With PBE0, we obtain for the aluminum-fluorine pair (Al_Hf–F_O) in monoclinic hafnium oxide [#14] (remark: the host may rearrange around Al_Hf–F_O(+2); the host may rearrange around Al_Hf(+1)) an E_b (Al_Hf^{•} + F_O^{•} -> (Al_Hf–F_O)^{••}, energy cost of separating the pair) of -0.03 eV.